Computed values

According to DFT (r2SCAN), Li2EuSiS4 [I-42m] has a lithium electric field gradient (V_zz) of 0.189 ×10²¹ V/m², an electric field gradient asymmetry η at the lithium nucleus of 0.00, an absolute value of eQV_zz/h at the lithium nucleus of 0.183 MHz, a highest Li NQR frequency of 0.092 MHz, a europium electric field gradient (V_zz) of -2.78 ×10²¹ V/m² and an electric field gradient asymmetry η at the europium nucleus of 0.00.
According to r²SCAN+U, rhombohedral barium nickel iron oxide (Ba4NiFe3O12) [R-3m] has a nickel electric field gradient (V_zz) of 0.68 ×10²¹ V/m², an electric field gradient asymmetry η at the nickel nucleus of 0.00, an absolute value of eQV_zz/h at the nickel nucleus of 2.64 MHz and a highest Ni NQR frequency of 1.32 MHz.
At the r²SCAN+rVV10 level, tetragonal mercury bromide (HgBr) [I4/mmm] shows a bromine electric field gradient (V_zz) of 26.4 ×10²¹ V/m², an electric field gradient asymmetry η at the bromine nucleus of 0.00, an absolute value of eQV_zz/h at the bromine nucleus of 197 MHz and a highest Br NQR frequency of 98.4 MHz.
At the DFT (r2SCAN) level, TiTa2Nb5 [I4/mmm] shows a titanium electric field gradient (V_zz) of -0.11 ×10²¹ V/m², an electric field gradient asymmetry η at the titanium nucleus of 0.00, an absolute value of eQV_zz/h at the titanium nucleus of 0.657 MHz, a highest Ti NQR frequency of 0.141 MHz, a tantalum electric field gradient (V_zz) of 1.02 ×10²¹ V/m² and an electric field gradient asymmetry η at the tantalum nucleus of 0.00.
According to DFT (r2SCAN), monoclinic Mn-Au-In compound Mn2Au6In [C2/m] has a manganese electric field gradient (V_zz) of -1.33 ×10²¹ V/m², an electric field gradient asymmetry η at the manganese nucleus of 0.48, an absolute value of eQV_zz/h at the manganese nucleus of 10.7 MHz, a highest Mn NQR frequency of 3.07 MHz, an indium electric field gradient (V_zz) of -4.71 ×10²¹ V/m² and an electric field gradient asymmetry η at the indium nucleus of 0.52.
According to r²SCAN+U, monoclinic sodium thallium nickel oxide (Na3Tl2NiO6) [C2/m] has a thallium electric field gradient (V_zz) of 13.6 ×10²¹ V/m², an electric field gradient asymmetry η at the thallium nucleus of 0.81, a nickel electric field gradient (V_zz) of 5.03 ×10²¹ V/m², an electric field gradient asymmetry η at the nickel nucleus of 0.03, an absolute value of eQV_zz/h at the nickel nucleus of 19.7 MHz and a highest Ni NQR frequency of 9.86 MHz.
According to r²SCAN+rVV10, triclinic C12H8CuN5S2 [P-1] has a copper electric field gradient (V_zz) of 6.92 ×10²¹ V/m², an electric field gradient asymmetry η at the copper nucleus of 0.56, an absolute value of eQV_zz/h at the copper nucleus of 36.8 MHz and a highest Cu NQR frequency of 19.3 MHz.
According to r²SCAN+rVV10, triclinic C9H13NO3 [P-1] has a nitrogen electric field gradient (V_zz) of -7.24 ×10²¹ V/m², an electric field gradient asymmetry η at the nitrogen nucleus of 0.16, an absolute value of eQV_zz/h at the nitrogen nucleus of 3.58 MHz and a highest N NQR frequency of 2.83 MHz.